DFT results

With r2SCAN meta-GGA, we obtain for Ti2PdNi3Al2 (space group P-4m2, #115) ([001]–[100] shear strain: +1.5%) a lowest Γ-point phonon frequency excluding acoustic modes (imaginary reported as negative) of 70.70 cm-1.
Calculations on HfPt2S2Se4 (space group C2/m) with r²SCAN+D3(BJ) yield a lowest Γ-point phonon frequency excluding acoustic modes (imaginary reported as negative) of -30.27 cm-1.
With r2SCAN meta-GGA, we obtain for RhIn2 (space group Cmc21) (+3% uniaxial strain along [001], other dimensions held) a lowest Γ-point phonon frequency excluding acoustic modes (imaginary reported as negative) of 37.19 cm-1.
Calculations on Hf2SnS4Se2 (space group P-3m1, #164) ([0001]–[1-100] shear strain: +1.8%) with rVV10 yield a lowest Γ-point phonon frequency excluding acoustic modes (imaginary reported as negative) of 15.13 cm-1.
Calculations on PdSn (space group P63/mmc, #194) with DFT (PBEsol) yield a lowest Γ-point phonon frequency excluding acoustic modes (imaginary reported as negative) of 110.3 cm-1.
With PET-MAD-S 1.6 (machine-learned potential), we obtain for AlB4N3P2 (space group Imm2) a lowest Γ-point phonon frequency excluding acoustic modes (imaginary reported as negative) of 132.9 cm-1.
Calculations on KInO2 (space group P63/mmc, #194) with optPBE-vdW yield a lowest Γ-point phonon frequency excluding acoustic modes (imaginary reported as negative) of 51.62 cm-1.
With PET-OMat-S (machine-learned potential), we obtain for AgInSiSe4 (space group I-4, #82) a lowest Γ-point phonon frequency excluding acoustic modes (imaginary reported as negative) of 46.43 cm-1, a lattice thermal conductivity at 300 K, averaged over x, y and z of 1.766 W/m-K, a phonon thermal conductivity perpendicular to the c-axis at 300 K of 1.745 W/m-K, a lattice thermal conductivity parallel to c (300 K) of 1.807 W/m-K and a direction-averaged lattice contribution to the thermal conductivity at 300 K with every element isotopically pure of 1.780 W/m-K.
Calculations on L12 TaRh3 (space group Pm-3m, #221) ([110]–[001] shear strain: +4.5%) with HSE06 hybrid DFT yield a lowest Γ-point phonon frequency excluding acoustic modes (imaginary reported as negative) of 108.1 cm-1.
With DFT (PBEsol), we obtain for Zr4AlAsN2 (space group P-6m2, #187) a lowest Γ-point phonon frequency excluding acoustic modes (imaginary reported as negative) of 92.95 cm-1, a phonon-limited in-plane resistivity ρ_ab at 300 K of 36.36 μΩ·cm, a phonon-limited resistivity along the c axis at 300 K of 48.73 μΩ·cm, a total EPC strength λ of 0.338 and an electron MFP at 300 K of 7.209 nm.
With DFT (PBEsol), we obtain for B3AlP3As (space group Amm2) (at 1.5 GPa) a lowest Γ-point phonon frequency excluding acoustic modes (imaginary reported as negative) of 45.83 cm-1.
Calculations on Ge5Si2C (space group P3m1, #156) (-0.75% uniaxial strain parallel to [11-20]) with r2SCAN meta-GGA yield a lowest Γ-point phonon frequency excluding acoustic modes (imaginary reported as negative) of 63.08 cm-1.
With DFT (PBEsol), we obtain for In3Ga2AlSb6 (space group C222, #21) a lowest Γ-point phonon frequency excluding acoustic modes (imaginary reported as negative) of 42.08 cm-1, a lattice thermal conductivity at 300 K, averaged over x, y and z of 10.15 W/m-K and a direction-averaged lattice contribution to the thermal conductivity at 300 K with every element isotopically pure of 10.21 W/m-K.
Calculations on Ca2Co2BSi (space group Immm) (-2% biaxial strain in the (100) plane) with HSE06 hybrid DFT yield a lowest Γ-point phonon frequency excluding acoustic modes (imaginary reported as negative) of 104.3 cm-1.
Calculations on Hg8SeTe7 (space group P-4m2, #115) with r2SCAN meta-GGA yield a lowest Γ-point phonon frequency excluding acoustic modes (imaginary reported as negative) of 12.35 cm-1.
Calculations on VNb4N5 (space group P-6m2, #187) with DFT (PBEsol) yield a lowest Γ-point phonon frequency excluding acoustic modes (imaginary reported as negative) of 116.2 cm-1.
With DFT (PBEsol), we obtain for MgZn4SSe4 (space group I-4m2, #119) (cell parameters taken from CdZn4SSe4) a lowest Γ-point phonon frequency excluding acoustic modes (imaginary reported as negative) of 47.07 cm-1.
Calculations on In2AlN3 (space group Fmm2) with PET-OMAD-S (machine-learned potential) yield a lowest Γ-point phonon frequency excluding acoustic modes (imaginary reported as negative) of -219.1 cm-1.
With r²SCAN+D3(BJ)-ATM, we obtain for ZnHfO3 (space group R3c) a lowest Γ-point phonon frequency excluding acoustic modes (imaginary reported as negative) of 84.58 cm-1, a mean clamped-ion dielectric constant of 4.380, a static refractive index n(0) averaged over directions of 2.093 and a linear birefringence (e-ray index minus o-ray index) of -0.032.
Calculations on Li2SnSTe2 (space group P3m1, #156) with HSE06 hybrid DFT yield a lowest Γ-point phonon frequency excluding acoustic modes (imaginary reported as negative) of 29.99 cm-1.
Calculations on Hf2MnVPt4 (space group Cmmm, #65) with r2SCAN meta-GGA yield a lowest Γ-point phonon frequency excluding acoustic modes (imaginary reported as negative) of 74.28 cm-1.
Calculations on CaLaZnTaO6 (space group Cm, #8) with DFT (PBEsol) yield a lowest Γ-point phonon frequency excluding acoustic modes (imaginary reported as negative) of 52.27 cm-1, a mean clamped-ion dielectric constant of 4.914 and a static refractive index n(0) averaged over directions of 2.217.
With PET-OMAD-S (machine-learned potential), we obtain for TiV2N (space group P4/nmm) a lowest Γ-point phonon frequency excluding acoustic modes (imaginary reported as negative) of 114.1 cm-1.
With DFT (PBEsol), we obtain for Cd2HgS2Te (space group Imm2, #44) (under biaxial strain of -1.5% in the (010) plane) a lowest Γ-point phonon frequency excluding acoustic modes (imaginary reported as negative) of 28.32 cm-1.